Calculations on Li2CaBi2 (space group P-3m1) with r2SCAN yield a CIELAB a* − b* of 14.

Calculations on CaMg₃Cu₂₀CdZn₁₅ (space group R3m, no. 160) (wavelength: 633, thickness: 10) with r2SCAN yield a CIELAB a* − b* of 6.0.

Calculations on Th₄CN₃ (space group Pm3̄m, no. 221) with r2SCAN yield a CIELAB a* − b* of -8.0.

Calculations on LiCaAg₂SnBi (space group P4̄m2, no. 115) with r2SCAN yield a CIELAB a* − b* of 30.

With r2SCAN, we obtain for CaNd₃Sc₄Te₈ (calcium neodymium scandium telluride) (space group P6₃mc, no. 186) a CIELAB a* − b* of 19.

With r2SCAN, we obtain for the Mg-Cu-Sn compound MgCuSn (space group P6̄m2, no. 187) a CIELAB a* − b* of -1.0.

With r2SCAN, we obtain for LiRh₃Ge₆ (lithium rhodium germanide) (space group P3̄m1, no. 164) a CIELAB a* − b* of 1.0.

Calculations on LiPtTe2 (space group P-3m1) with r2SCAN+rVV10 yield a CIELAB a* − b* of -6.0.

Calculations on La₂YPo₃ (space group P3̄m1, no. 164) with r2SCAN yield a CIELAB a* − b* of 21.

With r2SCAN+rVV10, we obtain for Mg₂IrAuSb₂ (magnesium iridium gold antimonide) (space group P4̄m2, no. 115) a CIELAB a* − b* of 19.

Calculations on YSiS (space group P31m, no. 157) with r2SCAN yield a CIELAB a* − b* of 4.0.

Calculations on the Ni-Cu-Ga-Al compound NiCu₃Ga₄Al₄ (space group P4̄3m, no. 215) (wavelength: 633, thickness: 10) with PBEsol yield a CIELAB a* − b* of 15.